DFT results

compound; system; method; remark; result
anatase cell of 16 TiO2 units with 1 Ca and 2 Ta occupying Ti positions; lowest-energy configuration found, zero stress, space group P1, axes of the ideal anatase cell with a ≤ b; r²SCAN+rVV10; "this method missed its lab check; the cell is polar, so this may be a frozen ferroelectric's response"; soft-mode fraction of the ionic dielectric constant along a 0.20
Ruddlesden-Popper phase Sr3Ti2O7; film with 0% equibiaxial strain in the (001) plane, I4/mmm symmetry, Ruddlesden-Popper prototype cell axes, a ≤ b; r²SCAN+rVV10; "this method missed its lab check; r2SCAN+rVV10 missed a lab check of how strain shifts anatase's soft mode"; "soft-mode fraction of the ionic dielectric constant along a 0.26; relative weight of the soft mode in the phonon part of the permittivity (E ∥ b) 0.26"
anatase TiO2/SiO2 (001) superlattice; 1/1 cation-plane stacking, zero stress, I-4m2, ideal anatase axes a ≤ b; DFT (PBEsol); the same calculation in r2SCAN+rVV10 missed its lab check; "soft-mode fraction of the ionic dielectric constant along a 0.48; relative weight of the soft mode in the phonon part of the permittivity (E ∥ b) 0.48"
anatase TiO2 supercell of 24 formula units with 2 Ti replaced by La and 1 O vacancy; zero-stress geometry, most favorable configuration found, SG Pmm2, directions from the ideal anatase cell, a ≤ b; DFT (LDA); "the same calculation in r2SCAN+rVV10 missed its lab check; the anatase cell is partly reconstructed; the cell is polar, so this may be a frozen ferroelectric's response"; "soft-mode fraction of the ionic dielectric constant along a 0.24; fractional soft-mode contribution to ε_ion along c 0.29"